Calculated properties

Calculations on the (110) facet of orthorhombic bismuth oxysulphide (Bi2O2S) [Pnnm] with r²SCAN+rVV10 yield an E_surf of 0.77 J/m². With anisotropic Eliashberg theory in r²SCAN, we obtain for monoclinic Sc2V2C3 [C2/m] an anisotropic Eliashberg T_c (r2SCAN) of 0.5 K.